Calculated properties

Crystal & Symmetry & System & Theory & Volume [Å³ per atom] \\
\hline
TiVSi & P4/nmm, No. 129 & +1% axial strain in the [100] direction & GGA-PBEsol & 14.1 \\
SrY$_{2}$F$_{8}$ & C2/m, No. 12 & - & GGA-PBEsol & 13.0 \\
PbZn3S4 & P-43m & - & r²SCAN & 23.1 \\
Ba$_{3}$Sr$_{3}$S$_{2}$Se$_{4}$ & C2, No. 5 & - & GGA-PBEsol & 31.3 \\